Computed values

SrZnSe2 (Pnma) | r²SCAN | bulk modulus K: 47 GPa
HfHgAl (P2/m) | r²SCAN | calculated density: 11.23 g/cc | energy relative to the most stable decomposition products: 156 meV/atom | cohesive energy Ec: 3.63 eV/atom | density of states at the Fermi energy: 0.59 per eV per atom
Li2HgCl4 (Imma) | r2SCAN+rVV10 | CBM effective mass: 0.46 m_0
Fe4Co (I4/mmm), (112) slab | r²SCAN | E_vac − EF: 4.23 eV
BeV2O4 (P21/c) | r2SCAN+U | max. atomic moment: 1.58 μ_B | spontaneous magnetization: 0.71 T | energy change from FM to the most stable non-FM ordering: 1 meV per magnetic atom
Na3Sr2GaAs2Te2 (Ibam), neutral Te vacancy defect | r2SCAN+rVV10 | change in net spin moment caused by a single vacancy: 0.00 μ_B
Cd2Ta2O7 (Fd-3m), (211) surface | r²SCAN | E_surf: 1.80 J m-2
NiGe64 (R-3m) | HSE06 | computed energy gap: 0.49 eV